Computed values

Cd3ZnSe4 (space group P-4m2) / BLYP / V/N 30.2 Å³ per atom
Hg3ZnTe4 (space group I-42m) / Stillinger-Weber (force field) / V/N 32.3 Å³ per atom
Ga5B3As8 (space group R3m) / r2SCAN / V/N 19.3 Å³ per atom
Cd3PBrI2 (space group Pm) / MACE-MPA-0+D3(BJ) (machine-learned potential) / V/N 34.1 Å³ per atom
Cu3TaSe2Te2 (space group Cmm2) / PBEsol / V/N 23.6 Å³ per atom
In2Al2PAs3 (space group R3m) / r2SCAN / V/N 24.9 Å³ per atom
Al2CTe (space group I-42d) / rMS-RPBEl / V/N 18.9 Å³ per atom
VTi3C4 (space group Cmmm) / HISS / V/N 9.5 Å³ per atom
SrSn3O4 (space group P-62c) / HSE06 / V/N 18.2 Å³ per atom
MgZnSe2 (space group R-3m), under biaxial strain of -1% in the (0001) plane / PET-MAD-S 1.6 (machine-learned potential) / V/N 19.5 Å³ per atom
YAl3O6 (space group R3), ε_[0001] = +2.25%, uniaxial / PBEsol / V/N 9.7 Å³ per atom
InAl2P2As (space group Imm2) / SCAN+rVV10 / V/N 22.6 Å³ per atom